DFT results

Fe3LaO6 [No. 156] by AM05 (remark: not the ground state) => calculated energy band gap 0.0 eV
ReNCl4 (rhenium nitride tetrachloride) [No. 79] by LDA => calculated energy band gap 0.9 eV
ReSe4W, isolated sheet by r²SCAN => calculated energy band gap 0.0 eV
WMoSe4, sheet, +4.5% biaxial strain in its plane by revTPSS => calculated energy band gap 1.1 eV